PBE run on Dy3V2B2C3 (I4/mmm) finished: cell volume per atom = 14.0 Å^3/atom